Computed values

GGA-PBEsol gives aluminum antimonide (ε_biax = -1.5% in the (001) plane) an energy difference ΔE with respect to the unstrained lattice of 3.367 meV/atom and a mean biaxial stress (tension positive) of -1.284 GPa.

GGA-PBEsol gives InAlO₃ (R3m, No. 160) (ε_biax = -1% in the (11-20) plane) an energy difference ΔE with respect to the unstrained lattice of 2.276 meV/atom and a mean biaxial stress (tension positive) of -3.069 GPa.

GGA-PBE gives a 2D sheet of SnBiSbTe₄ (uniaxial ΔL/L0 = +2% along the in-plane direction orthogonal to a shortest lattice vector) an energy difference ΔE with respect to the unstrained lattice of 2.037 meV/atom and a 2D uniaxial stress σ (positive in tension) of 1.370 N/m.

GFN1-xTB (tight binding) predicts that Ga₅AlP₆ (P3m1, No. 156) (applied [0001]–[1-100] shear of +6.75%) has an energy difference ΔE with respect to the unstrained lattice of 10.18 meV/atom and a τ of 2.135 GPa.

DFT-LDA gives ordered Ta₀.₅Nb₀.₅P (Imm2, No. 44) (+4.5% [010] uniaxial strain) an energy difference ΔE with respect to the unstrained lattice of 23.15 meV/atom and a uniaxial stress σ (positive in tension) of 10.97 GPa.

MACE-MPA-0 (machine-learned potential) predicts that LaCeBr₆ (P-6, No. 174) (+1.5% [0001] uniaxial strain) has an energy difference ΔE with respect to the unstrained lattice of 0.564 meV/atom and a uniaxial stress σ (positive in tension) of 0.383 GPa.

PET-OMat-S (machine-learned potential) gives Hf2NiCu (Amm2) (+1.6% biaxial strain in the (010) plane) an energy difference ΔE with respect to the unstrained lattice of 4.554 meV/atom and a mean biaxial stress (tension positive) of 2.671 GPa.

PET-OMat-S (machine-learned potential) predicts that MoWO6 (P4/mmm) (+1.5% biaxial strain in the (001) plane, other dimensions held) has an energy difference ΔE with respect to the unstrained lattice of 11.20 meV/atom and a mean biaxial stress (tension positive) of 8.219 GPa.

PET-OMat-S (machine-learned potential) gives CaCu5-type YCu₅ (ε_biax = -0.5% in the (0001) plane) an energy difference ΔE with respect to the unstrained lattice of 0.397 meV/atom and a mean biaxial stress (tension positive) of -0.876 GPa.

GGA-PBE predicts that Ni₆GaBi (Pmm2, No. 25) (+4.5% biaxial strain in (010), no Poisson relaxation) has an energy difference ΔE with respect to the unstrained lattice of 48.69 meV/atom and a mean biaxial stress (tension positive) of 12.32 GPa.

PET-OMat-S (machine-learned potential) gives Nb₃WO₈ (C2/m, No. 12) (ε_biax = -2.25% in the (001) plane) an energy difference ΔE with respect to the unstrained lattice of 8.266 meV/atom and a mean biaxial stress (tension positive) of -4.754 GPa.

CHGNet 0.3.0 (machine-learned potential) gives potassium niobate (Pm-3m, No. 221) (ε_biax = +1% in the (001) plane) an energy difference ΔE with respect to the unstrained lattice of 3.153 meV/atom and a mean biaxial stress (tension positive) of 3.782 GPa.

PET-OMat-S (machine-learned potential) gives Ca₄ZnO₅ (I4/mmm, No. 139) (-0.8% [001] uniaxial strain) an energy difference ΔE with respect to the unstrained lattice of 0.487 meV/atom and a uniaxial stress σ (positive in tension) of -1.452 GPa.

DFT-LDA predicts that a 2D sheet of Sb₂Se₂Te (biaxial strain ε∥ = +1.5%) has an energy difference ΔE with respect to the unstrained lattice of 3.766 meV/atom and a mean in-plane stress (σxx + σyy)/2 (negative in compression) of 1.367 N/m.

DFT-LDA gives indium monosulfide (C2/m, No. 12) (ε_biax = +3% in the (010) plane) an energy difference ΔE with respect to the unstrained lattice of 12.76 meV/atom and a mean biaxial stress (tension positive) of 2.953 GPa.

GGA-PBEsol predicts that gallium nitride (+0.5% [11-20] uniaxial strain) has an energy difference ΔE with respect to the unstrained lattice of 0.270 meV/atom and a uniaxial stress σ (positive in tension) of 1.422 GPa.

PET-OMAD-S (machine-learned potential) gives Si₅CGe₄ (R3m, No. 160) (+3% [1-100] uniaxial strain) an energy difference ΔE with respect to the unstrained lattice of 6.292 meV/atom and a uniaxial stress σ (positive in tension) of 3.440 GPa.

GGA-PBE gives HfPtSi₂ (Pmn2₁, No. 31) (ε_biax = -2.4% in the (001) plane) (remark: doubtful) an energy difference ΔE with respect to the unstrained lattice of 14.87 meV/atom.

GGA-PBE predicts that Fe2CoPd (P4/mmm) (-3.6% biaxial strain in the (001) plane) (remark: doubtful) has an energy difference ΔE with respect to the unstrained lattice of 18.65 meV/atom.

DFT-LDA gives BiSb3Se6 (R3m) (-3% biaxial strain in the (0001) plane) an energy difference ΔE with respect to the unstrained lattice of 15.63 meV/atom and a mean biaxial stress (tension positive) of -3.287 GPa.

GFN1-xTB (tight binding) predicts that titanium nitride (ε_biax = +1.2% in the (001) plane) has an energy difference ΔE with respect to the unstrained lattice of 3.734 meV/atom and a mean biaxial stress (tension positive) of 4.299 GPa.

GGA-PBE gives wolframite-type zinc tungstate (+2% strain along the [010] axis, no transverse cell relaxation) an energy difference ΔE with respect to the unstrained lattice of 1.981 meV/atom and a uniaxial stress σ (positive in tension) of 3.021 GPa.

PET-OMat-S (machine-learned potential) gives Si₂GeN₄ (P1, No. 1) (+1% [010] uniaxial strain) an energy difference ΔE with respect to the unstrained lattice of 0.983 meV/atom and a uniaxial stress σ (positive in tension) of 2.832 GPa.

GGA-PBEsol gives SnSi₅Ge₆ (P3m1, No. 156) (ε_biax = +1.5% in the (0001) plane) an energy difference ΔE with respect to the unstrained lattice of 5.033 meV/atom and a mean biaxial stress (tension positive) of 2.435 GPa.

GGA-PBE predicts that titanium orthosilicate (Cmmm, No. 65) (ε_biax = +1% in the (001) plane) has an energy difference ΔE with respect to the unstrained lattice of 2.060 meV/atom and a mean biaxial stress (tension positive) of 3.852 GPa.

GGA-PBE gives A7 antimony (-1% [11-20] uniaxial strain) an energy difference ΔE with respect to the unstrained lattice of 0.644 meV/atom and a uniaxial stress σ (positive in tension) of -0.606 GPa.

PET-MAD-S 1.6 (machine-learned potential) predicts that Ba₄Nb₂O₉ (P6₃/m, No. 176) (+2.4% biaxial strain in (0001), no Poisson relaxation) has an energy difference ΔE with respect to the unstrained lattice of 12.84 meV/atom and a mean biaxial stress (tension positive) of 4.649 GPa.

PET-OMat-S (machine-learned potential) gives akimotoite (magnesium metasilicate) (ε_biax = +3% in the (0001) plane) an energy difference ΔE with respect to the unstrained lattice of 25.39 meV/atom and a mean biaxial stress (tension positive) of 14.24 GPa.

MACE-MPA-0 (machine-learned potential) gives TiRuO4 (P21/c) (+3% biaxial strain in the (010) plane, other dimensions held) an energy difference ΔE with respect to the unstrained lattice of 28.64 meV/atom and a mean biaxial stress (tension positive) of 14.22 GPa.

r2SCAN meta-GGA gives Nb₃W₃C₂N₄ (Cm, No. 8) (ε_biax = +1.5% in the (001) plane) (remark: doubtful) an energy difference ΔE with respect to the unstrained lattice of 10.31 meV/atom.

GFN1-xTB (tight binding) gives SnSi (F-43m) (-3% biaxial strain in the (111) plane) an energy difference ΔE with respect to the unstrained lattice of 16.51 meV/atom and a mean biaxial stress (tension positive) of -3.274 GPa.

SevenNet-0 (machine-learned potential) predicts that Pd6GeSi2 (P-62m) (+0.5% uniaxial strain along [11-20]) has an energy difference ΔE with respect to the unstrained lattice of 0.047 meV/atom and a uniaxial stress σ (positive in tension) of 0.184 GPa.